DFT (r2SCAN) predicts that orthorhombic Cu1 Mg6 Ni1 [#38] has a closest Mg–Ni contact distance of 2.71 Å, a closest Mg–Cu contact distance of 2.73 Å and a closest Mg–Mg contact distance of 2.82 Å.
DFT (r2SCAN) predicts that cubic Ni1 Pt1 Pu1 U1 [#216] has an abs. cross section per particle volume (small sphere in water, 400–700 nm) of 9.7 μm²/μm³ and an abs. cross section per particle volume (small sphere in water, 700–1350 nm) of 3.0 μm²/μm³.
r²SCAN+rVV10 predicts that monoclinic Ag2 Pa1 Se6 Tl3 [#12] has an occupation n_6s per Tl atom of 1.8, a DOS-weighted average of E − E$_F$ over occupied Tl 6s states of -4.69 eV, an occupation n_6p per Tl atom of 1.0, an occupation n_4d per Ag atom of 9.7, a DOS-weighted average of E − E$_F$ over occupied Ag 4d states of -4.10 eV and an occupation n_6d per Pa atom of 2.8.
DFT (r2SCAN) gives orthorhombic Al1 Ti2 V1 [#63] a mean interband ε″ (800–2500 nm) of 31.
r²SCAN+rVV10 predicts that Rb2PtI2Cl4 [I4/mmm] has an effective mass of holes in the a–b plane of 1.8 m0 and an effective mass of holes in the c direction of 0.81 m0.
DFT (r2SCAN) predicts that Y3Rh8Pd [R3m] has a crystallographic density D$_x$ of 9.71 g cm⁻³.
DFT (r2SCAN) gives monoclinic Dy1 F7 Hf1 [#4] an average volume per atom of 15.3 Å^3/atom.
DFT (r2SCAN) predicts that cubic Co2 Mg1 Ta1 [#225] has an imaginary part of the dielectric constant due to interband transitions at 0.5 eV of 14, an imaginary part of the dielectric constant due to interband transitions at 0.75 eV of 12, an imaginary part of the dielectric constant due to interband transitions at 1 eV of 14, an imaginary part of the dielectric constant due to interband transitions at 1.25 eV of 20, an imaginary part of the dielectric constant due to interband transitions at 1.5 eV of 23 and an imaginary part of the dielectric constant due to interband transitions at 2 eV of 24.